First-principles data

We ran r2SCAN meta-GGA on the (V_Ga + Zr_Ga) complex in monoclinic gallium sesquioxide (charge -2, on the Ga site with 4 O at 1.84 to 1.87 Å, atom: O with 3 Ga at 1.89 to 1.94 Å, 2.0 Å from the defect) and found that its ground-state q_Bader(O) is -1.27 e and its Δq_Bader(O) relative to the pristine bulk is 0.04 e.

We ran r2SCAN on r2SCAN+rVV10 geometries on a surface O atom (bonded to 2 Hf, and to Si of the adsorbate; 0.1 Å below the adsorbate-free surface's top heavy atom) beside reacted Si(OEt)4 (split into C6H15O3Si (on Hf and O) and C2H5O (on Hf)) on fluorinated monoclinic HfO2(001), with 7.6 bridging F per nm² (coverage 0.95 per nm²) (remark: one of several forms of this termination; the surface is metastable, as it has a lower form; other products may be lower) and found that its ground-state partial charge on O from Bader analysis is -1.48 e and its QTAIM charge of O in the presence of the core hole, including the hole's charge is -0.87 e.

When an O atom (bonded to C, and to Al of the surface; accepting an H bond from O) of intact adsorbed 2,2,6,6-tetramethyl-3,5-heptanedione (enol) on am-Al2O3 with a surface OH concentration of 7.2 per nm² (surface coverage 0.45 nm⁻²) is calculated with r2SCAN on r2SCAN+rVV10 geometries (remark: one small patch, and a learned potential made the glass; the surface is metastable, as it has a lower form), the ground-state partial charge on O from Bader analysis is -1.32 e, the QTAIM charge of O in the presence of the core hole, including the hole's charge is -0.79 e and the core-hole-induced increase in the adsorbate's Bader electron count (overestimates CT) is 0.11.

We ran r2SCAN on r2SCAN+rVV10 geometries on a surface O atom (bonded to H and Si, and to Ni of the adsorbate; donating an H bond to O; 0.3 Å below the adsorbate-free surface's top heavy atom) beside the adsorbed product of the step O-Ni(C5H5)* + HCOOH → O-Ni(O2CH)* + CpH (earlier: NiCp2 binds at O-H and loses Cp as CpH) on α-cristobalite SiO2(101) surface with 4.9 single silanol groups per nm² (surface coverage 0.61 nm⁻²) (remark: the product may have lower forms) and found that its ground-state partial charge on O from Bader analysis is -1.45 e and its QTAIM charge of O in the presence of the core hole, including the hole's charge is -0.90 e.